With PET-MAD-S 1.6 (machine-learned potential), we obtain for zinc-blende InSb in F-43m (+1.2% [110] uniaxial strain) a total energy per atom referenced to zero strain of 0.753 meV/atom and a uniaxial tensile stress (negative in compression) of 0.646 GPa.
With RS-DDH, we obtain for Ruddlesden–Popper Sr3Ti2O7 in I4/mmm a theoretical energy band gap of 3.85 eV. Measurements on Sr3Ti2O7 (I4/mmm) find a band gap of 3.2 eV (layered perovskite).
Calculations on TiV2MoO6 in R3 (biaxial ε_∥ = -1.2%, (11-20) plane) with r2SCAN (remark: doubtful) yield an avg. in-plane stress (+ = tension) of -2.665 GPa.
Calculations on CdHg2Zn2Te5 in R3m with r2SCAN yield a hole effective mass (harmonic mean over directions) of 0.108 mₑ.
Calculations on BiSbOS2 in P4/nmm (+1.5% biaxial strain in the (001) plane) with r2SCAN+D3(BJ) yield a V/N of 21.1 Å^3/atom.
With HSE06, we obtain for Cs3FBr2 in P-3m1 a theoretical energy band gap of 5.55 eV.
Calculations on SrAs2Se4 in P1 with PET-OMAD-S (machine-learned potential) yield a bulk modulus K of 21 GPa.
With r2SCAN, we obtain for ordered Sn0.5Si0.5O2 in Cmmm (biaxially strained by +3% in the (010) plane, cell otherwise fixed) a theoretical lowest direct band-gap energy E_dir of 2.160 eV.
With WC, we obtain for Sr2ZrTiN4 in P4mm a theoretical energy band gap of 0.88 eV.
Calculations on Ti2VC3 in P-3m1 with HSE06 yield a lowest Γ-point phonon frequency excluding acoustic modes (imaginary reported as negative) of 188.3 cm⁻¹.
With PET-OMat-S (machine-learned potential), we obtain for BeCu2GeSe4 in I-42m a V/N of 20.9 Å^3/atom.
Calculations on Mg2TiGeO6 in R3 with PBEsol yield a V/N of 10.0 Å^3/atom.
Calculations on LaCu2B2C in I4/mmm (at the lattice parameters of LaIr2B2C) with PBEsol yield a theoretical energy band gap of 0.00 eV.
With HSEsol, we obtain for In4N2PSb in P3m1 (biaxial ε_∥ = -2%, (0001) plane) an avg. in-plane stress (+ = tension) of -2.802 GPa.
With MACE-MPA-0 (machine-learned potential), we obtain for CrNi4 in I4/m a lowest Γ-point phonon frequency excluding acoustic modes (imaginary reported as negative) of 168.8 cm⁻¹.
With r2SCAN+D3(BJ)-ATM, we obtain for K3LuBi2O8 in P-3m1 a lowest Γ-point phonon frequency excluding acoustic modes (imaginary reported as negative) of -81.09 cm⁻¹, a one-third of the trace of the high-frequency dielectric tensor of 3.806 and a mean long-wavelength refractive index of 1.951.
With PET-OMat-S (machine-learned potential), we obtain for Ta2NbCo6Cu3 in Immm a V/N of 12.5 Å^3/atom.
Calculations on SrNiGa3 in I4mm with SCAN yield a DOS within ~0.2 eV of E_F of 0.467 states/eV per atom.
Calculations on LiIO3 in P6_3 (biaxially strained by +1.6% in the (0001) plane, cell otherwise fixed) with SCAN+rVV10 (remark: doubtful: the cell isn't fully relaxed) yield a total energy per atom referenced to zero strain of 3.392 meV/atom and an avg. in-plane stress (+ = tension) of 2.108 GPa.
Calculations on CaYbCo4Ge4 in Cmmm with MACE-MPA-0 (machine-learned potential) yield a V/N of 16.2 Å^3/atom.
With PBEsol, we obtain for In4AlP4As in Imm2 a lowest Γ-point phonon frequency excluding acoustic modes (imaginary reported as negative) of 49.63 cm⁻¹.
With r2SCAN+SOC, we obtain for ScAuAg in I4mm (+2% uniaxial deformation along [110], cell otherwise fixed) a DOS within ~0.2 eV of E_F of 0.359 states/eV per atom, a Fermi velocity averaged over the Fermi surface of 5.570 10⁵ m/s, a total energy per atom referenced to zero strain of 4.690 meV/atom and a uniaxial tensile stress (negative in compression) of 3.989 GPa.
Calculations on ZrZnSn2 in P4/mmm (at 1.5 GPa) with PBEsol yield a lowest Γ-point phonon frequency excluding acoustic modes (imaginary reported as negative) of 76.08 cm⁻¹.
Calculations on In2Se in C2/m (on the lattice of In2Te) with HSE06 yield a DOS within ~0.2 eV of E_F of 0.127 states/eV per atom.